At the PET-OMat-S (machine-learned potential) level, Cd2HgSeTe2 [No. 8] (strained +3.38% in shear between [001] and [010]) shows a lowest zone-center optical phonon frequency (negative if imaginary) of 26.96 cm⁻¹.